B2 GdAu | DFT-r2SCAN | largest atomic moment: 7.18 μB | magnetisation: 0.00 T | size of the spin polarisation at Fermi level: 0.00 % | lead of parallel spins over the best other order: -29 meV per magnetic atom
Y<sub>6</sub>SbO<sub>12</sub> (space group R-3) | DFT-r2SCAN | largest atomic moment: 0.16 μB | magnetisation: 0.05 T | size of the spin polarisation at Fermi level: 100 % | lead of parallel spins over the best other order: 14 meV per magnetic atom
Zr<sub>2</sub>FeNi<sub>6</sub> (space group C2/m) | DFT-r2SCAN (remark: the magnetic order is undecided) | largest atomic moment: 2.75 μB | magnetisation: 0.40 T | size of the spin polarisation at Fermi level: 28 % | lead of parallel spins over the best other order: 1 meV per magnetic atom
Mn<sub>5</sub>PdS<sub>8</sub> (space group F-43m) | r2SCANh (remark: the magnetic order is undecided) | largest atomic moment: 4.14 μB | magnetisation: 0.40 T | lead of parallel spins over the best other order: -5 meV per magnetic atom
Fe<sub>7</sub>Ga (space group I4/mmm) | r2SCAN+rVV10 | largest atomic moment: 2.69 μB | magnetisation: 2.19 T | size of the spin polarisation at Fermi level: 34 % | lead of parallel spins over the best other order: 82 meV per magnetic atom
LiY12Co6 (space group Im-3) | DFT-r2SCAN (remark: the magnetic order is undecided) | largest atomic moment: 0.90 μB | magnetisation: 0.00 T | size of the spin polarisation at Fermi level: 23 % | lead of parallel spins over the best other order: 4 meV per magnetic atom
TiTe (space group Pnma) | DFT-r2SCAN | largest atomic moment: 1.14 μB | magnetisation: 0.00 T | size of the spin polarisation at Fermi level: 0.00 % | lead of parallel spins over the best other order: -44 meV per magnetic atom
Y<sub>6</sub>GaSi<sub>2</sub> (space group P-62m) | DFT-r2SCAN | largest atomic moment: 0.42 μB | magnetisation: 0.25 T | size of the spin polarisation at Fermi level: 96 % | lead of parallel spins over the best other order: 37 meV per magnetic atom
CaHoV<sub>2</sub>O<sub>6</sub> (space group Pc) | r2SCAN+U (remark: 4f moments left out) | largest atomic moment: 1.41 μB | magnetisation: 0.32 T | lead of parallel spins over the best other order: 2 meV per magnetic atom
Mn3FeS6 (space group P1) | DFT-r2SCAN | largest atomic moment: 4.23 μB | magnetisation: 0.06 T | lead of parallel spins over the best other order: -70 meV per magnetic atom
tetragonal Sr<sub>8</sub>Fe<sub>8</sub>O<sub>23</sub> | r2SCAN+U (remark: the magnetic order is undecided) | largest atomic moment: 3.71 μB | magnetisation: 0.66 T | size of the spin polarisation at Fermi level: 100 %
GdRuPO (space group P4/nmm) | DFT-r2SCAN | largest atomic moment: 6.85 μB | magnetisation: 0.00 T | size of the spin polarisation at Fermi level: 0.00 % | lead of parallel spins over the best other order: -6 meV per magnetic atom
Na<sub>2</sub>Ni<sub>3</sub>O<sub>5</sub> (space group P-1) | r2SCAN+U (remark: the magnetic order is undecided) | largest atomic moment: 1.59 μB | lead of parallel spins over the best other order: -33 meV per magnetic atom
Sr<sub>2</sub>GdMoO<sub>6</sub> (space group P2<sub>1</sub>/c) | r2SCAN+U | largest atomic moment: 6.83 μB | magnetisation: 0.00 T | lead of parallel spins over the best other order: -5 meV per magnetic atom
Cr23C6-type Fe<sub>23</sub>B<sub>6</sub> (space group Fm-3m) | DFT-r2SCAN | largest atomic moment: 3.08 μB | magnetisation: 2.21 T | lead of parallel spins over the best other order: 51 meV per magnetic atom [measured: saturation magnetisation 1.7 T (298 K)]
Na6MnCl8 (space group Fm-3m) | DFT-r2SCAN | largest atomic moment: 4.47 μB | magnetisation: 0.00 T | lead of parallel spins over the best other order: -1 meV per magnetic atom